| Compound | System | Functional | Remark | Initial-state O 1s core-level shift (CLS) from the mean O binding energy in the defect-free film [eV] | Initial-state oxygen 1s core-electron binding energy minus that of the same atom without the defect [eV] |
|---|---|---|---|---|---|
| amorphous InGaZnO4 | O atom (bonded to 2 In and 1 Ga; 2.74 Å from the defect) at an O vacancy (charge +2; the missing O was bonded to 2 Ga and 1 Zn; nearest metals Zn at 1.6 Å, Ga at 2.3 Å, Ga at 2.3 Å, Ga at 2.6 Å and Ga at 3.2 Å) | r²SCAN | not checked against measurements; a learned potential made the glass; without the cell's charged background, about 0.2 eV higher per unit of positive charge; with the core hole its sign may differ | 0.19 | 0.19 |